First-principles data

We ran r2SCAN+rVV10 on Sc2ZrN3 (Immm) and found that its enthalpy of formation is -2.26 eV per atom. We ran r2SCAN+rVV10 on vacancy-ordered double perovskite cesium zirconium bromide and found that its enthalpy of formation is -2.14 eV per atom. Measurements on it find a formation enthalpy of -1665 kJ/mol (298 K). When Hg₂SnSiAs₄ (I4̄, tetragonal) is calculated with DFT (r2SCAN), the enthalpy of formation is -0.05 eV per atom. When Ti2RhAl3 (P3m1) is calculated with PET-OMat-S (machine-learned potential), the enthalpy of formation is -0.32 eV per atom. When Cu₂SnSTe₂ (Cmc2₁, orthorhombic) is calculated with DFT (LDA) (remark: doubtful: it includes the strain energy of another functional's geometry), the enthalpy of formation is -0.08 eV per atom. When BeHg₂Te₃ (Cmc2₁, orthorhombic) is calculated with PET-OMat-S+D3(BJ) (machine-learned potential), the enthalpy of formation is -0.16 eV per atom. When Rb₃LaCl₆ (R3̄, rhombohedral) is calculated with hybrid DFT (HSE06), the enthalpy of formation is -2.32 eV per atom. We ran MACE-MPA-0+D3(BJ) (machine-learned potential) on BeCd₃TeSe₃ (R3m, rhombohedral) and found that its enthalpy of formation is -0.50 eV per atom. We ran DFT-PBEsol on RbScZnCl₆ (P312, trigonal) and found that its enthalpy of formation is -1.84 eV per atom. We ran hybrid DFT (HSE06) on Al₃RhGa₂ (Immm, orthorhombic) and found that its enthalpy of formation is -0.37 eV per atom. When BaSrCdSb₂ (Cm, monoclinic) is calculated with DFT-PBEsol, the enthalpy of formation is -0.87 eV per atom. When KTlBa₂Br₆ (R3, rhombohedral) is calculated with DFT (LDA), the enthalpy of formation is -2.04 eV per atom. When TiV2Rh9 (P-3m1) is calculated with rev-vdW-DF2 (remark: doubtful: it includes the strain energy of another functional's geometry), the enthalpy of formation is -0.48 eV per atom. We ran DFT-PBEsol on Mg2Sc2Ni (I4/mmm) and found that its enthalpy of formation is -0.24 eV per atom. We ran DFT (r2SCAN) on Ru₂Rh₄In₅Ga (I4mm, tetragonal) and found that its enthalpy of formation is -0.39 eV per atom. We ran hybrid DFT (HSE06) on Cu₂CdSiSe₃Te (Cm, monoclinic) and found that its enthalpy of formation is -0.47 eV per atom. We ran optPBE-vdW on CaTlSCl (R3m, rhombohedral) and found that its enthalpy of formation is -1.79 eV per atom. When Y₂CuTe (R3m, rhombohedral) is calculated with hybrid DFT (HSE06), the enthalpy of formation is -0.81 eV per atom. We ran MACE-MPA-0 (machine-learned potential) on LiCuZnSnS₂Se₂ (P1, triclinic) and found that its enthalpy of formation is -0.64 eV per atom. When HfNb₃Se₆ (R3̄, rhombohedral) is calculated with MACE-MPA-0 (machine-learned potential), the enthalpy of formation is -0.82 eV per atom. We ran BEEF-vdW on CaRhSn₃ (I4mm, tetragonal) and found that its enthalpy of formation is -0.43 eV per atom. We ran SCAN on AgNi₂Si (I4/mcm, tetragonal) (remark: doubtful: it includes the strain energy of another functional's geometry) and found that its enthalpy of formation is -0.08 eV per atom. When NaBiHf₂O₆ (Imm2, orthorhombic) is calculated with SCAN+rVV10, the enthalpy of formation is -2.95 eV per atom. We ran PET-OMat-S (machine-learned potential) on TlInBi₂S₄ (R3̄m, rhombohedral) ((2+2) SL) and found that its enthalpy of formation is -0.39 eV per atom.